Task: estimate the DFT (r2SCAN) result for SrGeF4 in P4/nmm, No. 129 (remark: without LO-TO splitting).
Answer: top zone-centre optical mode 531 1/cm